Calculated properties

the gas-phase reaction Fe(acnac)3 → Fe(acnac)2 + acnac, acnac: 4-methylamino-3-penten-2-onato / a collision-limit estimate on PBE0-D3(BJ) (remark: not checked against measurements; the functionals disagree widely; a ground state's spin is unsure) / log10 of an upper bound on the high-pressure rate constant in s⁻¹ (200 °C) 8.1 / log10 of an upper bound on the high-pressure rate constant in s⁻¹ (300 °C) 10.8 / log10 of an upper bound on the high-pressure rate constant in s⁻¹ (400 °C) 12.7